At the r2SCAN+rVV10 level, an Al atom (bonded to H and N, and to 2 Ni of the surface) of intact adsorbed AlH3(NMe3) on clean NiAl(110) (adsorbate coverage of 1.08 per nm²) shows an Al–H bond length of 1.60 Å, an Al–N bond length of 2.07 Å, a distance from adsorbate Al to the bonded surface Ni atom of 2.41 Å and a vertical distance above the highest heavy atom of the adsorbate-free surface of 2.0 Å.